Simulation summary

The reaction H(g) → H(surface) on H-passivated Si(111) slab, one H per top Si atom, with 1.7 H per square nanometre adsorbed on it (surface area of 1.15 nm² per cell) was studied in r2SCAN+rVV10 (remark: this method missed its lab check on metals; a rebuilt layer, which a real surface needn't reach), where its coverage-averaged reaction energy, 0 → this coverage equals -2.05 eV. The reaction OH(surface) + HCl(g) → Cl(surface) + H2O(g) on amorphous HfO2 after Cl-for-OH substitution at 0.8 nm⁻², from an initial OH coverage of 6.7 nm⁻² (surface area of 1.20 nm² per cell) was studied in rev-vdW-DF2//r2SCAN+rVV10 (remark: not checked against measurements; one patch of a glass that a learned potential made), where its coverage-averaged reaction energy, 0 → this coverage equals -0.64 eV. The reaction OH(surface) + 1/2 Br2(g) → Br(surface) + 1/2 O2(g) + 1/2 H2(g) on rearranged form of amorphous Al2O3 with OH, after replacing 5.4 OH per nm² by Br (1.11 nm² cell) was studied in HSE06//r2SCAN+rVV10 (remark: not checked against measurements; a rebuilt layer, which a real surface needn't reach; one patch of a glass that a learned potential made), where its coverage-averaged reaction energy, 0 → this coverage equals 2.08 eV. Within rev-vdW-DF2//r2SCAN+rVV10, the reaction NH2(surface) + HF(g) → F(surface) + NH3(g) on β-Si3N4(0001) (6.0 NH2/nm², 6.0 NH/nm²) after F substitution of 2.0 NH2/nm² (surface area of 1.50 nm² per cell) (remark: not checked against measurements) is found to have a coverage-averaged reaction energy, 0 → this coverage of -1.00 eV and an interval-averaged reaction energy (coverage from 0.7/nm² to the current coverage) of -1.02 eV. The reaction H2O(g) → O(surface) + H2(g) on O-covered Al(110) at a coverage of 4.4 O atoms/nm², starting from the clean surface (surface area of 0.90 nm² per cell) was studied in rev-vdW-DF2//r2SCAN+rVV10 (remark: r2SCAN+rVV10 missed its lab check; a rebuilt layer, which a real surface needn't reach), where its coverage-averaged reaction energy, 0 → this coverage equals -2.04 eV. The reaction H2O(g) → O(surface) + H2(g) on TiN(100) surface carrying 11.2 adsorbed oxygen atoms per nm², with no adsorbates beforehand (surface area of 0.71 nm² per cell) was studied in rev-vdW-DF2//r2SCAN+rVV10 (remark: not checked against measurements; a rebuilt layer, which a real surface needn't reach; the slab may be too thin), where its coverage-averaged reaction energy, 0 → this coverage equals -0.61 eV. The reaction HF(g) → HF(surface, split or whole) on initially bare Si0.5Ge0.5(100), with buckled dimers (p(2×2)), after adsorbing 0.8 HF per nm² (surface area of 1.23 nm² per cell) was studied in HSE06//r2SCAN+rVV10 (remark: r2SCAN+rVV10 missed its lab check on metals; one random arrangement of the alloy), where its coverage-averaged reaction energy, 0 → this coverage equals -2.43 eV. Within r2SCAN+rVV10, the reaction H(g) → H(surface) on RuAl(110) surface carrying 16.0 adsorbed hydrogen atoms per nm², with no adsorbates beforehand (surface area of 1.00 nm² per cell) (remark: this method missed its lab check; r2SCAN+rVV10's magnetism here may be an artefact) is found to have a coverage-averaged reaction energy, 0 → this coverage of -2.98 eV. The reaction OH(surface) + 1/2 Cl2(g) → Cl(surface) + 1/2 O2(g) + 1/2 H2(g) on hydroxylated wurtzite ZnO(0001), with 5.6 bridging OH per nm², after replacing 1.8 OH per nm² by Cl (1.08 nm² cell) was studied in HSE06//r2SCAN+rVV10 (remark: not checked against measurements; a rebuilt layer, which a real surface needn't reach; the polar slab has an unscreened field), where its coverage-averaged reaction energy, 0 → this coverage equals 0.46 eV. The reaction O(surface) + Cl2(g) → 2 Cl(surface) + 1/2 O2(g) on initially bare bixbyite In2O3(111), after replacing 6.8 O per nm² by 2 Cl each (1.78 nm² cell) was studied in RPBE//r2SCAN+rVV10 (remark: not checked against measurements; a rebuilt layer, which a real surface needn't reach), where its coverage-averaged reaction energy, 0 → this coverage equals -0.50 eV. The reaction Cl(g) → Cl(surface) on Ir(111), with a quarter layer of O in fcc hollows (2×2), after adsorbing 15.7 Cl per nm² (1.02 nm² cell) was studied in RPBE//r2SCAN+rVV10 (remark: r2SCAN+rVV10 missed its lab check; a rebuilt layer, which a real surface needn't reach), where its coverage-averaged reaction energy, 0 → this coverage equals -1.64 eV. Within RPBE//r2SCAN+rVV10, the reaction N(surface) + 3 HF(g) → 3 F(surface) + NH3(g) on AlN(10-10), initially unterminated, after 4.3 N/nm² were exchanged for 3 F each (surface area of 0.93 nm² per cell) (remark: not checked against measurements; a rebuilt layer, which a real surface needn't reach) is found to have a coverage-averaged reaction energy, 0 → this coverage of -4.84 eV and an interval-averaged reaction energy (coverage from 3.2/nm² to the current coverage) of -3.25 eV.